DFT results

[r2SCAN on HSE06 geometries] m-ZrO₂, vanadium substituting for zirconium, charge 0, spin 1/2, about C1 symmetry, nucleus: Zr with 7 O at 2.04 to 2.29 Å, 3.15 Å from the atom with the most spin (remark: hardly checked against measurements for such a metal; the isotropic part is numerically unsure by about 3 MHz; the isotropic part lacks core polarization; in a test radical the isotropic part was over 25% off the all-electron value): isotropic ⁹¹Zr hyperfine coupling a = -13.8 MHz